Simulation summary

monoclinic Ba2W3O10 (space group C2/m, no. 12) / r2SCAN+rVV10 / volume: 13 Å3/atom
AgBi4Te7 (space group P-3m1) / HSE06+D3 / volume: 30 Å3/atom
BaAl2O(BO3)2 (space group R32) / rev-vdW-DF2 / volume: 15 Å3/atom
rhombohedral HfNbC2 (space group R-3m, no. 166) / r²SCAN / volume: 12 Å3/atom
monoclinic Sc4SiTe3 (space group P2/c, no. 13) / r²SCAN / volume: 24 Å3/atom
AcAs (space group Fm-3m) / HSE06 / volume: 33 Å3/atom
hexagonal TcRu3 (space group P63/mmc, no. 194) / r²SCAN / volume: 14 Å3/atom
InGaAl2O6 (space group C2/c) / r²SCAN / volume: 12 Å3/atom